Computed values

β-YF3, yttrium-site carbon
functional: DFT (r2SCAN)
remark: the spin is unsure
m_loc(C), q = -2, PAW-sphere projection: 0.43 μ_B
m_loc(C), q = -3, PAW-sphere projection: 0.78 μ_B
m_loc(C), q = -4, PAW-sphere projection: 0.38 μ_B